Compound & Space group & Case & Method & Remark & Perpendicular strain ε$_⊥$ along the (0001) normal [%] \\
\hline
BeCd$_2$ZnTe$_4$ & R3m, rhombohedral & +2% biaxial strain parallel to (0001) & hybrid DFT (HSE06) & - & -1.232 \\
InGaAl4P6 & P3m1 & -2% equibiaxial strain in (0001) & DFT (r2SCAN) & - & 1.040 \\
WSSe & P$\bar{3}$m1, trigonal & -2.4% biaxial strain parallel to (0001) & r2SCAN+D3(BJ) & - & 0.977 \\
ordered Sn$_{0.125}$Si$_{0.875}$ & R3, rhombohedral & +1.5% biaxial strain parallel to (0001) & DFT (r2SCAN) & - & -1.078 \\
ScIn2N3 & P3m1 & -1% biaxial strain in the (0001) plane & DFT (r2SCAN) & - & 0.719 \\
BSe & R$\bar{3}$m, rhombohedral & +0.8% biaxial strain parallel to (0001) & r2SCAN+D3(BJ) & doubtful: the cell may not be fully relaxed & 0.258 \\
Hf$_2$TiTe$_6$ & P$\bar{3}$m1, trigonal & +2% biaxial strain parallel to (0001) & r2SCAN+D3(BJ) & - & -1.338 \\
Cu$_2$SnCl$_6$ & R3, rhombohedral & +3% biaxial strain parallel to (0001) & r2SCAN+D3(BJ) & - & -1.308 \\
CaB$_2$HfO$_6$ & R$\bar{3}$c, rhombohedral & -3.6% biaxial strain parallel to (0001) & DFT (r2SCAN) & - & 3.820 \\
ordered In$_{0.2}$Al$_{0.8}$N & R$\bar{3}$m, rhombohedral & +1.6% biaxial strain parallel to (0001) & DFT (r2SCAN) & - & -0.378 \\
Sc$_2$C & P$\bar{3}$m1, trigonal & +0.5% biaxial strain parallel to (0001) & DFT (r2SCAN) & - & -0.095 \\
K$_3$Ta$_2$BiO$_9$ & P$\bar{3}$m1, trigonal & +1.5% biaxial strain parallel to (0001) & hybrid DFT (HSE06) & - & -1.097 \\